crystal; method; trap depth Et for the first electron [eV]; effective correlation energy U [eV]; binding energy E_bind [eV]
threefold-coordinated oxygen vacancy adjacent to Ti and Mg in polar HfO2 at Δμ(O) = −4 eV; VASP (PBEsol, Makov-Payne); 1.50; 0.734; 1.89